{"formula": "wurtzite AlN", "sg": "P63mc", "case": "Hf on Al's site next to Li on Al's site, charge -1, atom: Li with 4 N at 1.98 to 2.08 Å, part of the defect", "xc": "PBEsol ΔSCF on r2SCAN geometries", "remark": "such values missed their lab check, which had only other elements", "Li 1s binding energy minus that of lithium substituting for aluminum in charge state -2 [eV]": 0.60}
{"formula": "ZnO (zinc(II) oxide)", "case": "Li-for-Zn substitution paired with Li at an interstitial site, charge 0, atom: Li with 4 O at 1.82 to 2.04 Å, 1 Li at 2.07 Å and 3 Zn at 2.45 to 2.54 Å, part of the defect", "xc": "PBEsol ΔSCF on r2SCAN geometries", "remark": "such values missed their lab check, which had only other elements", "Li 1s binding energy minus that of lithium substituting for zinc in charge state -1 [eV]": 1.07}
{"formula": "monoclinic HfO2", "sg": "P21/c", "case": "Si on Hf's site next to interstitial Li, charge +1, atom: Li with 5 O at 1.90 to 2.08 Å, 1 Si at 2.43 Å and 1 Hf at 2.78 Å, part of the defect", "xc": "r2SCAN ΔSCF", "remark": "such values missed their lab check, which had only other elements", "Li 1s binding energy minus that of lithium substituting for hafnium in charge state -3 [eV]": 0.66, "Li 1s BE shift due to initial-state effects, relative to the Li-on-Hf defect at q = -3 [eV]": 1.22, "final-state screening term in ΔEB(Li 1s) relative to Li_Hf(q = -3) [eV]": -0.56}
{"formula": "diamond cubic Si", "sg": "Fd-3m", "case": "Pt on Si's site next to interstitial Li, charge +1, atom: Li with 9 Si at 2.44 to 2.73 Å and 1 Pt at 2.55 Å, part of the defect", "xc": "PBEsol ΔSCF on r2SCAN geometries", "remark": "such values missed their lab check, which had only other elements; the ground state's spin is unsure; one k-point can split like atoms by about 0.3 eV", "Li 1s core-level binding energy shift relative to interstitial Li in charge state +1 [eV]": -0.66}